First-principles data

Sc₃PdNi₂ (space group P4/mmm, no. 123); HSE06; computed VBM–CBM gap: 0.00 eV
AcSbOSe₂ (space group P4/nmm, no. 129), 2D form, number of layers: 2; TASK; computed VBM–CBM gap: 0.17 eV